crystal	symmetry	system	method	remark	result
HfZrPd4In2	P-6m2	-	PET-MAD-S 1.6 (machine-learned potential)	-	G_VRH 44.37 GPa; Young's modulus (Voigt–Reuss–Hill average) 120.2 GPa; elastic modulus C11 215.5 GPa; elastic modulus C12 114.2 GPa; elastic modulus C13 87.60 GPa; elastic modulus C33 231.6 GPa
orthorhombic AlGaN3Sc	Cmc21, orthorhombic	Mg atom occupying a Sc lattice site, 1 of 4 replaced	vdW-DF-cx	doubtful: the moment doesn't fit the electron count, so bands are partly filled on this k-mesh	total spin moment m_s of the cell 0.771 Bohr magnetons; max. atomic spin moment m_s 0.147 Bohr magnetons
orthorhombic Nb3Se8V	Imm2, orthorhombic	-	r2SCAN+D3(BJ)	doubtful	formation energy per atom -0.96 eV/atom
trigonal Br6CdMn2	P-31m, trigonal	two-dimensional crystal, 1 layer thick	r2SCAN+rVV10	-	max. atomic spin moment m_s 4.614 Bohr magnetons
tetragonal K4O5Rh	I4, tetragonal	-	r²SCAN	-	max. atomic spin moment m_s 1.257 Bohr magnetons
orthorhombic AgSeTeY	Cmm2, orthorhombic	neutral Ag-site vacancy, supercell size: 32 atoms	r²SCAN	-	avg. 1NN radial relaxation around the defect (+ outward, − inward) -0.056 angstrom; maximum displacement of a host atom from its unrelaxed position 0.352 angstrom
tetragonal GeSc4Se3	I4/mmm, tetragonal	-	r2SCAN+D3(BJ)	-	DOS within ~0.4 eV of E_F 0.401 states/eV per atom
GdRuO4	P21/c	(001) surface, 10.8 Å film	r²SCAN	not the ground state; doubtful	net spin moment 1.22 μB per atom
tetragonal CuIn4Pd	P4/mmm, tetragonal	-	PET-OMat-S (machine-learned potential)	-	volume 22.2 Å^3/atom
tetragonal Au2RhSc	P4/mmm, tetragonal	neutral Sc-site vacancy, 32-atom supercell, elemental reference states	r2SCAN-L	doubtful: it includes the strain energy of another functional's geometry	defect formation energy 3.28 eV
hexagonal K6MnTe4	P63mc, hexagonal	-	r2SCAN+rVV10	-	max. atomic spin moment m_s 4.503 Bohr magnetons
NiSb2O6	P42/mnm	(100) surface, 7.0 Å film	r²SCAN	-	net spin moment 0.22 μB per atom
hexagonal AsCa2Cu2Sb	P-6m2, hexagonal	-	HSE	doubtful	theoretical direct band gap 0.600 eV
ScV2B6	P6/mmm	(10-10) surface, 13.6 Å film	HSE	-	workfunction 5.57 eV
orthorhombic AuCoNa2O4	Amm2, orthorhombic	(010)-oriented surface, 9.0 Å thick film	MACE-MPA-0 (machine-learned potential)	not the ground state	surface energy γ 0.41 J m⁻²
W2MoCrC3N	P1	-	PBEsol+DMFT	-	largest paramagnetic-state d-shell local moment at long times 0.119 Bohr magnetons; highest instantaneous on-site magnetic moment of the d electrons 1.881 Bohr magnetons; quasiparticle mass renormalization 1.089
tetragonal Ag4AlMg3	I4/mmm, tetragonal	-	GGA-PBEsol	-	DOS within ~0.4 eV of E_F 0.235 states/eV per atom
RbCaSb	P4/nmm	(100) surface, 16.0 Å film	GGA-PBEsol	-	surface energy γ 0.45 J m⁻²
trigonal ordered Mg0.375Zn0.625S	P3m1, trigonal	neutral Zn-site vacancy (site 3 of 5), 48-atom supercell, elemental reference states	GGA-PBEsol	-	defect formation energy 4.39 eV
tetragonal CaIn5Pd	P4/mmm, tetragonal	-	r2SCAN+SOC	-	DOS within ~0.4 eV of E_F 0.330 states/eV per atom
CaTi2O4-type ferrosoferric oxide	-	Mo atom occupying a Fe lattice site (site 1 of 2), 1 of 18 replaced	r²SCAN	not the ground state	unit cell dimension a 2.882 angstrom; b lattice parameter 9.732 angstrom; unit cell dimension c 9.787 angstrom; average distance from the dopant site to its 6 nearest neighbors 2.071 angstrom; relative change in mean atomic volume 0.235 %
tetragonal Au5CuSn4	I4, tetragonal	-	r2SCAN+SOC	doubtful: it includes the strain energy of another functional's geometry	formation energy per atom -0.06 eV/atom
monoclinic Hf3Se8Te2Ti2	Cm, monoclinic	-	rVV10	-	DOS within ~0.4 eV of E_F 0.332 states/eV per atom; G_VRH 20.04 GPa; Young's modulus (Voigt–Reuss–Hill average) 49.91 GPa; Voigt-Reuss-Hill Poisson ratio ν_VRH 0.245
ScHf2ZrN4	P2/m	neutral Zr vacancy, 32-atom cell, from the pure elements	PET-OMat-S (machine-learned potential)	-	defect formation energy 2.77 eV
trigonal Br6MnRbV	P312, trigonal	(11-20)-oriented surface, 10.0 Å thick film	HSE	-	net spin moment 0.78 μB per atom
trigonal Au4In3Sb3	P3m1, trigonal	-	MACE-MPA-0 (machine-learned potential)	-	formation energy per atom -0.13 eV/atom
CaPd6As4	P-6m2	-	PBEsol+DMFT	-	largest paramagnetic-state d-shell local moment at long times 0.024 Bohr magnetons; highest instantaneous on-site magnetic moment of the d electrons 0.779 Bohr magnetons
LaCO	C2/m	-	r²SCAN	-	unit cell dimension a 7.081 angstrom; b lattice parameter 3.997 angstrom; unit cell dimension c 7.345 angstrom; theoretical density 5.358 g cm⁻³; average nearest-neighbor distance ⟨d_NN⟩ 2.018 angstrom; β (conventional cell) 95.52 deg
Ca5Sn2Sb	Fmmm	Pb substituting for Sn, 1 in 8	r2SCAN+SOC	-	DOS within ~0.4 eV of E_F 0.294 states/eV per atom
trigonal Cd2Hg2Se3Te	P3m1, trigonal	neutral H in an interstitial position, supercell size: 32 atoms	r²SCAN	-	maximum displacement of a host atom from its unrelaxed position 0.743 angstrom
tetragonal Co4Fe5Ni	P4/m, tetragonal	-	GGA-PBEsol	-	volume 11.0 Å^3/atom
rhombohedral CuGaLaPd	R3m, rhombohedral	(11-20)-oriented surface, 4.3 Å thick film	PET-OMat-S (machine-learned potential)	-	surface energy γ 0.99 J m⁻²